DFT results

DFT-HSE06 run on Cl at an interstitial site in a-In₂O₃, at a site where it rests at charge -1 as a chloride ion, with Cl bonded to In at 2.58 Å, In at 2.60 Å, In at 2.96 Å, Fermi level at the conduction band minimum, against ½Cl2 (remark: a learned potential made the glass; not checked against measurements; one site in one model) finished: formation energy in charge state -1 = -0.07 eV
harmonic transition-state theory on RPBE//rev-vdW-DF2 run on elementary step SiF₄* + * → SiF₃* + F* on W(110) (remark: DFT didn't follow the whole path; the reactant is unbound in this method, so this means little) finished: log₁₀ of the forward rate constant kf (s⁻¹) at 200 °C = 6.0, log₁₀ of the forward rate constant kf (s⁻¹) at 300 °C = 7.0, log₁₀ of the forward rate constant kf (s⁻¹) at 400 °C = 7.7